Calculated properties

Zn3MgSrO5 (space group Cm) was studied in SCAN+rVV10 (remark: doubtful: it includes the strain energy of another functional's geometry), where its E_mix (ref. SrMg4O5 and SrZn4O5, both C2/m) equals -12.41 meV per atom.
Within rigid-ion Morse (force field), Zn2Mg2SrO5 (space group C2/m) (remark: doubtful: the cell and its end members may not have kept one structure) is found to have an E_mix (ref. SrMg4O5 and SrZn4O5, both C2/m) of -9.338 meV per atom.